Crystal, Symmetry, Case, Theory, Remark, Result
GaAl4P5, Imm2, "(100) surface, ending in GaAl4P5 over GaAl4P5", r²SCAN, -, outer atoms move out from slab middle (Ga) -0.45 Å; outer atoms move out from slab middle (P) 0.17 Å; outer atoms move out from slab middle (Al) -0.43 Å
AgCu3In4Te8(-211) surface, No. 1, "terminated by 2 Te, with AgCu3In4Te4 beneath, from the bulk band edges", r2SCAN+rVV10, -, electron affinity 4.40 eV
Sr9Cu2Zn4O14(20-1) surface, No. 12, "terminated by a half-occupied layer of Sr, with SrZn beneath", r²SCAN, -, empty surface states below conduction bottom 0.63 eV; tensile surface stress averaged over directions 0.2 N/m
MgZrZn3(001) surface, No. 63, "MgZrZn3-terminated, with MgZrZn3 beneath", r²SCAN, -, tensile surface stress averaged over directions 1.9 N/m
K3Co2F7(100) surface, No. 5, "F-terminated, with K beneath", r2SCAN+U, -, tensile surface stress averaged over directions 0.3 N/m
Zr5Te8, C2/m, "(20-1) surface, ending in Zr over 4 Te", r2SCAN+rVV10, -, work function 2.92 eV
AlWO4(100) surface, No. 65, "O-terminated, with AlWO2 beneath", r2SCAN+U, -, surface energy 1.96 J/m2
indium gallium zinc oxide, No. 160, Mn_Ga center, r2SCAN with HSE06 band edges, "further charges may be stable; Its formation energy is below zero at every Fermi level, so either the crystal takes up this defect in bulk, or a competing phase that would limit it isn't listed", zero phonon line (electron capture at charge +1) 1.97 eV; relaxation energy (electron capture at charge +1) 0.98 eV; mean phonon energy (electron capture at charge +1) 75 meV; lower bound on the Huang Rhys factor (electron capture at charge +1) 13.2; classical barrier to nonradiative capture (electron capture at charge +1) 0.25 eV; emission peak if radiative (electron capture at charge +1) 0.99 eV